First-principles data

DFT-PBE gives ordered Hf<sub>0.6</sub>Zr<sub>0.4</sub>N (R-3m) a unit-cell parameter a of 3.222 Å, a cell length c of 39.58 Å, a mass density of 11.03 g/cc, a mean NN distance of 2.260 Å, a minimum first-shell distance around Hf of 2.235 Å and a distance from Hf to its farthest first-shell neighbor of 2.285 Å. DFT (r2SCAN) predicts that YNbCoAu (Amm2) (at 12 GPa) has a unit-cell parameter a of 4.072 Å, a b of 3.234 Å, a cell length c of 10.48 Å, a mass density of 10.53 g/cc, a mean NN distance of 2.607 Å and a minimum first-shell distance around Co of 2.544 Å.